First-principles data

Within DFT (r2SCAN), a phosphorus substitutional on silicon complexed with a nitrogen vacancy defect (P$_{Si}$–Vac$_{N}$) in beta-Si$_3$N$_4$ (nitrogen site having 3 silicon neighbours, mean distance 1.74 Å, excess of spin-up over spin-down worth 0 μB at charge +2 and 1 μB at charge +1) (remark: one charge is never the lowest (negative U); such energies were too low in their lab check) is found to have a vertical emission energy for radiative electron capture at charge state +2 of 2.66 eV and a vertical photoionisation energy for hole release from charge state +2 of 2.33 eV.
Within r²SCAN ΔSCF on HSE06 geometries, an O atom (bonded to 2 Si at 1.64 Å with an angle of 124°; 2.7 Å from the defect's centre; 3.6 Å into the amorphous SiO2 from the interface) at a Si dangling bond (backed by three O) with added OH (charge 0; 4.5 Å into the amorphous SiO2 from the interface) in a stack of SiO$_2$/Si(110) (remark: atoms' shifts narrowly missed their lab check; one small model of the interface) is found to have an O 1s CLS vs. mean BE inside defect-free a-SiO$_2$ of 0.13 eV.
A magnesium substitutional on silicon complexed with the carbon self-interstitial (Mg$_{Si}$–C$_{i}$) in 4H-SiC (P6$_3$mc, #186) (4H polytype, charge -2, on the Si site with 4 C at 1.88 to 1.89 Å and the C site with 4 Si at 1.88 to 1.90 Å, atom: C with 1 C at 1.34 Å, 2 Si at 1.77 to 1.85 Å and 1 Mg at 2.17 Å, part of the defect) was studied in r²SCAN ΔSCF (remark: such values missed their lab check), where its C 1s binding energy minus its site-averaged value in the defect-free lattice equals -1.31 eV, its initial-state C 1s binding-energy shift with respect to the C site average in the pristine crystal equals -1.13 eV and its final-state contribution to the C 1s core-level shift relative to the average over C sites in the perfect crystal equals -0.18 eV.
A surface Cl atom (bonded to Ta of the adsorbate; 2.2 Å above the adsorbate-free surface's top heavy atom) beside reacted TaF5 (turned into ClF5Ta (with Cl from the slab, on Si)) on Cl-terminated Si(100)-(2×1) (one Cl per dimer atom) (adsorbed at an areal density of 0.85/nm²) was studied in r²SCAN on r²SCAN+rVV10 geometries (remark: other products may be lower), where its ground-state q$_{Bader}$(Cl) equals -0.55 e and its Bader charge of Cl with the core hole (hole charge included) equals 0.13 e.
A substitutional carbon dopant complexed with hydrogen in an interstitial position (C$_{Ge}$–H$_{i}$) in Ge (at the measured lattice, charge 0, spin 1/2, about C3v symmetry, nucleus: Ge with 4 Ge at 2.43 to 2.45 Å, 3.78 Å from the atom with the most spin, mean of 3 alike) was studied in PBEsol on HSE06 geometries (remark: the isotropic part lacks core polarization), where its isotropic ⁷³Ge hyperfine constant equals -14.5 MHz and its ⁷³Ge anisotropic hf coupling A$_{aniso}$ (A∥ = A$_{iso}$ + 2A_aniso) equals -1.53 MHz.
Within r²SCAN+rVV10 on r²SCAN geometries, interstitial In in amorphous WO$_3$ (E$_F$ = E$_{CBM}$ − E$_g$/2) (remark: not checked against measurements; a learned potential made the glass) is found to have a thermodynamically stable charge state of 3 e.
Within harmonic transition-state theory on r²SCAN+rVV10//rev-vdW-DF2, the reaction Cu(iPr-amd)* → Cu(CH3CH(CH2)NC(CH3)NCH(CH3)CH3)* + H* on Al-terminated θ-CuAl2(001) precovered with 16.4 H per nm² (1.83 nm² cell, iPr-amd: N,N'-diisopropylacetamidinate) (remark: the same calculation in rev-vdW-DF2 missed its lab check on clean surfaces' barriers; the surface itself rearranges; the layer rearranges into a higher form than its reference, and a lower one may exist; may include a further rebuilding of the surface; may be too fast, as any rise to the separated fragments isn't counted) is found to have a log₁₀ of the forward rate constant k$_f$ (s⁻¹) at 200 °C of -6.4, a log₁₀ of the forward rate constant k$_f$ (s⁻¹) at 300 °C of -3.2 and a log₁₀ of the forward rate constant k$_f$ (s⁻¹) at 400 °C of -0.8.
Within PBEsol with a finer k-mesh on r²SCAN+rVV10 geometries, the Mo/o-HfO$_2$/Mo stack in short circuit ((001)-oriented Pca2_1 film, (110)-oriented metal) (8 cation planes thick, bcc Mo strained to fit the film, abrupt single-domain model, polarization counted from cubic fluorite, with 1/2 O added and 1/2 H added for each outermost cation at its top interface, polarized toward the top interface) (remark: not checked against measurements; includes any change in the interface's reconstruction) is found to have an energy change from the stoichiometric interface relative to O$_2$ and H$_2$ at 0 K, uncorrected of -4.54 eV per OH added.
the aqueous cleavage of the Zr-O bond of ZrF3-OSi(OH)3 (a cluster model of a silicate of Zr) by HF2⁻ (3 further explicit waters, etchant at 1 mol/L, a path on which the metal first binds the new group) was studied in ωB97M-V/C-PCM//B3LYP-D4 (remark: this method missed its lab check; includes the metal's uptake of water; the metal may hold too few waters; forms with a further bridge, which can be much lower, were left out), where its ΔG(separated reactants → reactant complex) at 25 °C equals -128.5 kJ/mol, its free energy of TS1 (Zr–F formation with H transfer) relative to the isolated reactants at 25 °C equals -97.5 kJ/mol, its G(first intermediate) − G(separated reactants) at 25 °C (intermediate with the bond intact and a new non-water group on the metal) equals -147.6 kJ/mol, its ΔG(separated reactants → TS2) for Zr–F bond formation with transfer of H at 25 °C equals -109.3 kJ/mol, its G$_{rel}$ of intermediate 2 after coordination of a new non-water ligand to the metal and before bond cleavage (25 °C, reference: separated reactants) equals -151.9 kJ/mol and its Gibbs free energy of the third intermediate (bond intact, new non-water ligand on the metal) relative to the separated reactants at 25 °C equals -162.5 kJ/mol.
The etch reaction ZnF2(s) + DME(g) → ZnF2(DME)(g) (DME = 1,2-dimethoxyethane) of bulk crystalline ZnF$_2$ (P42/mnm) was studied in r²SCAN+rVV10, where its net reaction energy per atom removed equals 1.63 eV.
Within transition-state theory on r²SCAN+rVV10 with PBEsol's prefactor, a single Pb adatom on the Rh(110) surface (remark: this method missed its lab check on barriers; the slab's magnetism may be an artefact) is found to have a per-path rate constant for hopping in the direction with the second-lowest barrier at 25 °C of 3.7e-07 s⁻¹, a per-path rate constant for hopping in the direction with the second-lowest barrier at 100 °C of 0.0020 s⁻¹, a per-path rate constant for hopping in the direction with the second-lowest barrier at 250 °C of 36 s⁻¹ and a per-path rate constant for hopping in the direction with the second-lowest barrier at 400 °C of 8200 s⁻¹.
V_O in a-In$_2$O$_3$ (180-atom supercell, sample 5) was studied in HISS + transition-state theory with r²SCAN prefactors (remark: a learned potential made the glass; not checked against measurements), where its activation energy of the defect's diffusivity at charge +2, 100 to 400 °C equals 1.15 eV and its log10 of the Arrhenius prefactor of the diffusivity in cm²/s for charge +2 between 100 and 400 °C equals -1.5.